Calculated properties

When gaseous IrS2 (name: iridium disulfide) is calculated with binary-encounter-Bethe (BEB) theory on Hartree-Fock orbitals with an ωB97M-V threshold (remark: not checked against measurements; spin-contaminated), the total electron-impact ionization cross section at 10 eV is 0.109 Å².
We ran ωB97X-D3(BJ) on the transition state of the gas-phase silylation Sc(Me-amd)Cp2 + Si2H6 → Sc(SiH3)Cp2 + SiH3N(C(CH3)(NCH3))(CH3) (singlet path; Me-amd: N,N'-dimethylacetamidinate) and found that its magnitude of the imaginary frequency is 72 cm-1, its Sc-Si distance (additional bond between the two reactants) is 2.80 Å, its Sc-Si Mayer bond order (additional bond between the two reactants) is 0.30, its Sc-H distance (additional bond between the two reactants) is 2.03 Å, its Sc-H Mayer bond order (additional bond between the two reactants) is 0.18 and its total Hirshfeld charge on the first reactant's atoms is 0.12 e.
We ran HSE06 on the boron-nitrogen pair (BSi–NO) in sinoite (disilicon dinitride oxide) (charge +1, spin 1/2, about C1 symmetry, nucleus: Si with 1 O at 1.60 Å and 3 N at 1.69 to 1.83 Å, 2.74 Å from the atom with the most spin) and found that its net spin on the atom (in its Voronoi cell) is 0.015 electrons, its net s spin on the atom (in its PAW sphere) is 0.004 electrons, its net p spin on the atom (in its PAW sphere) is 0.008 electrons and its net d spin on the atom (in its PAW sphere) is 0.003 electrons.
When the reaction ZrCpCl3* + Al(CH3)3* → Al(CH3)3Cl* + ZrCpCl2* on Al-terminated D023-ZrAl3(110) is calculated with r²SCAN+rVV10//rev-vdW-DF2 (remark: the same calculation in rev-vdW-DF2 missed its lab check; only an estimate, as no saddle converged), the activation barrier from the separately adsorbed reactants is 0.75 eV.
When titanium on a lattice site (TiC) in diamond (carbon) (charge +1, spin 1/2, about C1 symmetry, nucleus: C with 4 C at 1.52 to 1.55 Å, 3.91 Å from the atom with the most spin) is calculated with HSE06, the isotropic ¹³C hyperfine coupling a is 5.27 MHz, the axial ¹³C hyperfine coupling b (A∥ = a + 2b) is 2.97 MHz, the net spin on the atom (in its Voronoi cell) is 0.018 electrons, the net s spin on the atom (in its PAW sphere) is 0.001 electrons and the net p spin on the atom (in its PAW sphere) is 0.013 electrons.
When vanadium atoms randomly occupying molybdenum lattice sites in cubic molybdenum (Im-3m) (6.0 per 100 lattice sites) is calculated with r²SCAN on PBEsol geometries, the density of states at the Fermi level is 0.48 states/(eV atom).
When diffusion of the pair of substitutional Mn and a vacancy on Ru sites along the Σ5 (310)[001] symmetric tilt grain boundary in CsCl-type RuAl is calculated with RPBE (remark: not checked against measurements), the segregation energy from the same defect in bulk RuAl (negative if bound) is -0.99 eV.
We ran HSE06//r²SCAN+rVV10 on the reaction N(surface) + 3 HBr(g) → 3 Br(surface) + NH3(g) on reconstructed, initially clean β-Si3N4(0001) slab with 3 Br substituted for each of 0.7 N atoms per nm² (1.50 nm² cell) (remark: not checked against measurements; a rebuilt layer, which a real surface needn't reach; its edge-sharing tetrahedra may be unusually reactive) and found that its mean reaction energy (from zero up to this coverage) is -6.01 eV.
When (001) surface of hydroxylated monoclinic ZrO2, 7.5 bridging OH groups per nm², following adsorption of 5.6 HCl per nm² (1.07 nm² cell) is calculated with r²SCAN+rVV10 (remark: a rebuilt layer, which a real surface needn't reach; from a provisional projection), the mean ICOHP of the intact back bonds to Zr before the modification (surface O bonded to 1 H of the added atoms) is -4.97 eV and the mean ICOHP of the intact back bonds to Zr after the modification (surface O bonded to 1 H of the added atoms) is -3.35 eV.
We ran LDA on w-ZnO:Cd with Cd at 8.33% of cation sites ((0001) film at -1% biaxial strain, one quasi-random Zn44Cd4O48 cell) (remark: not checked against measurements) and found that its lattice constant a is 3.185 Å and its lattice constant c is 5.246 Å.
We ran r²SCAN + T-matrix and Boltzmann transport on Nb on Ga's site in wurtzite GaN (P63mc) (charge +1, 1 unpaired electron, no free-carrier scattering, 1e20 defects/cm³, averaged over directions) (remark: this method missed its lab check on dopants that give free carriers; the defect's scattering is probably a little low; leaves out scattering by the defect's spin or reorientation) and found that its lattice thermal conductivity at 200 K is 135 W/(m K), its lattice thermal conductivity at 400 K is 84.9 W/(m K) and its lattice thermal conductivity at 600 K is 63.1 W/(m K).
We ran HSE06 at r²SCAN's lattice on the titanium-nitrogen pair (Ti_Hf–N_i) in monoclinic hafnium oxide (charge +2, C1 symmetry, local vibrational mode: the highest of 2) (remark: its lab check passed, but had no case like this) and found that its harmonic wavenumber is 1174 cm-1.
We ran RPBE on r²SCAN+rVV10 geometries on a short-circuited RuAl(110)/Hf0.5Zr0.5O2(001)/RuAl(110) capacitor with a ferroelectric Pca2_1 film (8 cation planes thick, ordered alloy, CsCl-type RuAl strained to fit the film, abrupt single-domain model, polarization counted from cubic fluorite, with 1/2 N added for each outermost cation at its top interface, polarized away from the top interface) (remark: not checked against measurements; includes any change in the interface's reconstruction) and found that its energy change from the stoichiometric interface (relative to N2 at 0 K, uncorrected) is -0.25 eV per N added.
When a Zn atom (bonded to 4 O; 3.59 Å from the defect) at an O vacancy holding one H (charge +1; as H on metal; the missing O was bonded to 3 In; nearest metals In at 2.0 Å, In at 2.0 Å, In at 2.2 Å, Zn at 3.3 Å and In at 3.6 Å) in a-InZnO (In:Zn = 5:1) is calculated with r2SCAN (remark: such values missed their lab check; a learned potential made the glass), the quadrupole coupling C_Q of ⁶⁷Zn is 37.6 MHz and the field-gradient asymmetry η is 0.13.
When an interstitial nitrogen atom (N_i) in HZO (P21) (an ordered alloy) is calculated with r2SCAN, the Bader charge of the N atom (defect charge +2) is 0.10 e.
We ran LAK on r²SCAN geometries on a Zn atom (bonded to 4 O; 3.58 Å from the defect) at interstitial H (charge +1; as a hydroxyl; nearest metals Zn at 2.4 Å, Zn at 2.5 Å, In at 2.5 Å, Ga at 2.7 Å and In at 2.7 Å) in amorphous 2:1:3 indium-gallium-zinc oxide (remark: such values missed their lab check; a learned potential made the glass; includes a lasting rearrangement of the glass) and found that its quadrupole coupling C_Q of ⁶⁷Zn is 12.4 MHz.